Calculated properties

Crystal; Symmetry; Theory; Crystallographic density Dx [g cm⁻³]; E_coh [eV atom⁻¹]; Density of states at the Fermi level [per eV per atom]
LaAu3; Fm-3m, no. 225; r2SCAN meta-GGA; 13.53; 4.25; 0.252